| Crystal | Case | Method | Remark | Result |
|---|---|---|---|---|
| α-cristobalite SiO₂(101) surface with 4.9 single silanol groups per nm² | band of the O-H stretch of weakly hydrogen-bonded OH bonded to Si (2 modes per cell) at the reacting site before the step O-H* + HfBr4 → O-HfBr3* + HBr, 1.6 nm² cell | r²SCAN+rVV10 | - | mean length of the bonds involved in the stretch 0.968 angstrom; Cartesian harmonic force constant k coupling the two atoms along their bond 47.1 eV/Å²; hydrogen-to-oxygen distance in the hydrogen bond 2.30 angstrom |
| clean Si(001)-2×1 | band of the Ge-Si stretch of SiH bonded to two Cl and Ge (mixed with the skeletal bend at SiH bonded to two Cl and Ge; one mode per cell) at the reacting site after the step SiH2Cl2(g) → SiHCl2* + H* (at neighbouring atoms of two dimers in one row (bare Ge and bare Ge)), 2.4 nm² cell | PBEsol | the product may have lower forms | mean length of the bonds involved in the stretch 2.368 angstrom |